Calculated properties

Calculations on AgNiTi$_{4}$ (#123) with DFT (PBEsol) yield a lowest zone-center optical phonon frequency (negative if imaginary) of 96.37 1/cm.
Calculations on Ba2IrPtSe6 (Fm-3m) (at 4 GPa) with r2SCAN meta-GGA yield a cell volume per atom of 24 Å³/atom.
Calculations on Al$_{2}$GaIn$_{3}$As$_{6}$ (#21) with SevenNet-l3i5 (machine-learned potential) yield a lowest zone-center optical phonon frequency (negative if imaginary) of 56.91 1/cm.
Calculations on PbTi$_{5}$ (#65) with r2SCAN meta-GGA yield a cell volume per atom of 18 Å³/atom.
Calculations on SnCo$_{4}$Mn$_{3}$ (#123) with SOGGA yield a cell volume per atom of 12 Å³/atom.
With r2SCAN meta-GGA, we obtain for Co$_{3}$Ru$_{3}$WTi (#115) (+1% biaxial strain parallel to (100)) an electronic density of states near the Fermi level (within about 0.2 eV) of 1.038 states/eV per atom, a strain energy of 2.374 meV per atom and an average of the two in-plane principal stresses (tension taken as positive) of 3.017 GPa.
Calculations on La$_{4}$GeP$_{2}$Se (#2) with SG4 yield an electronic density of states near the Fermi level (within about 0.4 eV) of 0.353 states/eV per atom.
Calculations on AuNi$_{6}$Pt (#123) (-1.5% biaxial strain parallel to (001)) with r2SCAN meta-GGA yield an electronic density of states near the Fermi level (within about 0.2 eV) of 1.279 states/eV per atom, a spin polarization around the Fermi energy of -75.79 % and a largest on-site spin moment of 0.788 μB.
With DFT (PBEsol), we obtain for WLiKO$_{4}$ (#82) a formation energy of -2.2 eV/atom.
Calculations on VTiMgO$_{4}$ (#8) with WC (remark: not the ground state) yield a computed E$_{g}$ of 0.0 eV.
Calculations on thortveitite-type In$_{2}$Ge$_{2}$O$_{7}$ ([001], [010] shear strain component = +1.5%) with r2SCAN+D3(BJ) (remark: doubtful) yield a hole effective mass (harmonic mean over directions) of 1.404 m₀.
Calculations on Co2Cu2Ni3 (Cm) with DFT (PBEsol) yield an electronic density of states near the Fermi level (within about 0.2 eV) of 1.157 states/eV per atom, a spin polarization around the Fermi energy of -70.57 % and a largest on-site spin moment of 1.672 μB.
With rVV10, we obtain for Ge3Cl8 (F-43c) (at 6 GPa) a conduction-band effective mass of 1.16 m₀.
Calculations on B$_{7}$N$_{3}$P$_{3}$As (#44) (ε_[001] = +1.6%, uniaxial) with DFT (PBEsol) yield a computed direct band gap of 0.168 eV.
With PET-OMAD-S (machine-learned potential), we obtain for GaSc$_{6}$LaN$_{8}$ (#12) a shear modulus (VRH average) of 106.0 GPa, a Young's modulus E in the Hill approximation of 266.1 GPa, a Poisson's ratio (Hill) of 0.255, a speed of sound (longitudinal, polycrystalline) of 7.906 km/s, a transverse elastic wave velocity in the polycrystal of 4.536 km/s and an elastic-constant Debye temperature T$_{D}$ of 657.2 K.
Calculations on Cu4Si2SeSTe4 (Cm) with HSE06 hybrid DFT yield a formation energy of -0.2 eV/atom.
Calculations on BaSc2Al2O7 (P63/m) (at 4.5 GPa) with DFT (PBEsol) yield a shear modulus (VRH average) of 67.82 GPa, a Young's modulus E in the Hill approximation of 177.8 GPa, an elastic constant C$_{11}$ of 247.6 GPa, an elastic constant C$_{12}$ of 124.9 GPa and an elastic constant C$_{13}$ of 95.27 GPa.
With rev-vdW-DF2, we obtain for SnTi$_{4}$S$_{10}$ (#12) (+3.6% biaxial strain parallel to (001)) a cell volume per atom of 21 Å³/atom.
With r2SCAN meta-GGA, we obtain for NiPdSi2O8 (Imm2) a cell volume per atom of 9 Å³/atom.
Calculations on PtWS$_{2}$Se$_{2}$ (#6) with vdW-DF-cx (remark: doubtful: it includes the strain energy of another functional's geometry) yield a formation energy of -0.3 eV/atom.
Calculations on CoGa2Al6 (P-62m) with HSE06 hybrid DFT yield a computed E$_{g}$ of 0.0 eV.
With v2-sregTM, we obtain for VNbGe2 (#187) (under an applied pressure of 5 GPa) a magnetic moment of 0.4 μB per atom.
Calculations on perovskite KZnF3 (Pm-3m) with r2SCAN meta-GGA yield a conduction-band effective mass of 0.46 m₀.
With DFT-LDA, we obtain for gamma-MoC ([0001], [11-20] shear strain component = +5.4%) an electronic density of states near the Fermi level (within about 0.2 eV) of 0.219 states/eV per atom, an average v$_{F}$ of 5.689 10⁵ m/s, a strain energy of 25.98 meV per atom and a shear component of the stress tensor of 15.22 GPa.